Computed values

r²SCAN on HSE06 geometries predicts that La at the Al position paired with interstitial O in alpha-alumina (space group R-3c) (q = +2, S = 1, approximate C1 symmetry) has a net spin on all the Al atoms of -0.01 electrons, a net spin on all the La atoms of 0.03 electrons and a net spin on all the O atoms of 1.99 electrons.